Simulation summary

Within r²SCAN+rVV10, Tl-site Cd (CdTl) in TlSbP2S6 (space group P21, no. 4) (1/4 substitution) is found to have a M_tot per cell of 1 μ_B and a maximum local spin moment of 0.326 μ_B.
Within BEEF-vdW, a neutral Ni-on-Cr antisite (NiCr) in CrNi9Cu2 (space group P4/mmm, no. 123) (48-atom supercell) (remark: doubtful) is found to have a M_tot per cell of 19.94 μ_B.
Within DFT (PBEsol), Se-site As (AsSe) in RbAg3Se2 (space group P-3m1, no. 164) (1/12 substitution) (remark: doubtful: the moment doesn't fit the electron count, so bands are partly filled on this k-mesh) is found to have a M_tot per cell of 0.559 μ_B and a maximum local spin moment of 0.124 μ_B.
W-site Zn (ZnW) in α-WO3 (space group P4/ncc, no. 130) (1/8 substitution) was studied in DFT (r2SCAN) (remark: doubtful), where its M_tot per cell equals 3.998 μ_B and its maximum local spin moment equals 1.111 μ_B.
A neutral Li-site vacancy (VLi) (site 2 of 2) in LiFeO3 (space group P1, no. 1) (30-atom supercell) was studied in DFT (PBEsol) (remark: not the ground state), where its M_tot per cell equals 17 μ_B and its maximum local spin moment equals 2.090 μ_B.
Within DFT (r2SCAN), a neutral N-site vacancy (VN) (site 2 of 5) in GaAl4N5 (space group Cm, no. 8) (50-atom supercell) is found to have a M_tot per cell of 1 μ_B and a maximum local spin moment of 0.074 μ_B.
Hf-site Mo (MoHf) in 1T-HfSe2 (1/9 substitution) was studied in DFT-LDA (remark: doubtful: the moment doesn't fit the electron count, so bands are partly filled on this k-mesh), where its M_tot per cell equals 0.803 μ_B and its maximum local spin moment equals 0.532 μ_B.
Within HSE06+D3(BJ), a neutral Te vacancy (site 1 of 2) in TiPt4Se8Te2 (space group P3m1) (45-atom cell) is found to have a M_tot per cell of 0.221 μ_B and a maximum local spin moment of 0.087 μ_B.
Within DFT (PBEsol), P substituting for O in Hf2N2O (space group I4/mmm) (1 in 5) is found to have a M_tot per cell of 1 μ_B and a maximum local spin moment of 0.309 μ_B.
A neutral Cd-site vacancy (VCd) (site 6 of 7) in Cd7ZnSe5Te3 (space group P3m1, no. 156) (48-atom supercell) was studied in r²SCAN+D3(BJ) (remark: doubtful), where its M_tot per cell equals 0.137 μ_B and its maximum local spin moment equals 0.030 μ_B.
Within PBEsol+D3, a neutral Cl vacancy in Ba3InSe4Cl (space group I4/mcm) (36-atom cell) (remark: doubtful: the result may owe much to the strain of another method's geometry) is found to have a M_tot per cell of 0.000 μ_B and a maximum local spin moment of 0.000 μ_B.
Within DFT (r2SCAN), a neutral I-site vacancy (VI) (site 1 of 2) in Y7CoI12 (space group R-3, no. 148) (40-atom supercell) is found to have a M_tot per cell of 1 μ_B and a maximum local spin moment of 0.309 μ_B.
Within DFT (PBEsol), Se substituting for Br (1-fold site) in Rb2TeBr6 (space group I4/m) (1 in 24) (remark: doubtful: the moment doesn't fit the electron count, so bands are partly filled on this k-mesh) is found to have a M_tot per cell of 0.764 μ_B and a maximum local spin moment of 0.118 μ_B.
Within r²SCAN+rVV10, In-site Fe (FeIn) in InSiTe3 (space group P-31m, no. 162) (1/6 substitution) is found to have a M_tot per cell of 5 μ_B and a maximum local spin moment of 3.756 μ_B.
Co substituting for Zn in chalcopyrite ZnGeP2 (space group I-42d) (1 in 8) was studied in DFT (PBEsol) (remark: doubtful), where its M_tot per cell equals 0.185 μ_B and its maximum local spin moment equals 0.107 μ_B.
The neutral As self-interstitial (As_i) in K3NaCu2As2 (space group Pm, no. 6) (32-atom supercell) was studied in r²SCAN+D3(BJ)-ATM, where its M_tot per cell equals 1 μ_B and its maximum local spin moment equals 0.168 μ_B.
Within r²SCAN0, Bi-site Re (ReBi) in tetradymite-type Bi2Te2Se (space group R-3m, no. 166) (1/14 substitution) is found to have a M_tot per cell of 2 μ_B.
I substituting for S (site 2 of 2) in a sheet of W3MoS4Te4 (1 in 12) was studied in r²SCAN+D3(BJ), where its M_tot per cell equals 1 μ_B and its maximum local spin moment equals 0.269 μ_B.
A neutral I-site vacancy (VI) (site 1 of 4) in Li2MnI5 (space group Cm, no. 8) (32-atom supercell) was studied in DFT (PBEsol), where its M_tot per cell equals 17 μ_B and its maximum local spin moment equals 4.016 μ_B.
Ag substituting for Sc in wolframite-type ScTaO4 (space group P2/c) (25% Ag) was studied in TPSS, where its M_tot per cell equals 2 μ_B and its maximum local spin moment equals 0.751 μ_B.
A neutral As vacancy in ZnMnAsO (space group P4/nmm) (32-atom cell) was studied in hybrid DFT (HSE06) (remark: doubtful), where its M_tot per cell equals 0.155 μ_B.
Y-site Ru (RuY) in 2H-YCuO2 (space group P63/mmc, no. 194) (1/8 substitution) was studied in TPSSh, where its M_tot per cell equals 1 μ_B and its maximum local spin moment equals 0.796 μ_B.
Within DFT (PBEsol), Fe substituting for Co (site 1 of 2) in LiCoSO4F (space group P-1) (1 in 4) is found to have a M_tot per cell of 13 μ_B and a maximum local spin moment of 3.598 μ_B.
Within vdW-DF, C-site As (AsC) in H3Sn2PCO3Cl2 (space group P-1, no. 2) (1/4 substitution) is found to have a M_tot per cell of 1 μ_B and a maximum local spin moment of 0.209 μ_B.